## orthorhombic Zr6Ta3Ir2Rh (Cmmm), +0.75% (100) biaxial strain
r2SCAN results
cell volume per atom: 19.1 Å³/atom

## CsAg2Br3 (Immm)
PBEsol results
computed min. direct gap: 1.829 eV